First-principles data

We ran r2SCAN on FeB-type TiSi (uniaxial [001] strain of +2%) and found that its mean atomic volume is 15 Å^3/atom.

We ran GW (G0W0@PBE) on tetragonal Pb2ZrTiO6 in P4mm and found that its calculated bandgap is 3.6 eV.

When Ti2NiAl5 in P2 is calculated with LDA, the near-Fermi-level density of states (DOS, window half-width ≈ 0.2 eV) is 0.612 states/eV per atom.

We ran PBE on rhombohedral V2N in R-3m and found that its mean atomic volume is 11 Å^3/atom.

When rhombohedral MgCdS2 in R-3m is calculated with PBE, the CBM effective mass is 0.29 m0.

When tetragonal Al3Sb2Bi in I-4m2 is calculated with optB88-vdW, the mean atomic volume is 32 Å^3/atom.

When rhombohedral CaFe3Mn4O12 in R-3 is calculated with PBE+U, the largest local spin magnetic moment μ_spin is 4.260 Bohr magnetons.

We ran SCAN on cubic Hf3NbO8 in Pm-3m (remark: doubtful: the average over energy may be far from the value at the Fermi level itself, and can even change the other way) and found that its near-Fermi-level density of states (DOS, window half-width ≈ 0.4 eV) is 0.331 states/eV per atom.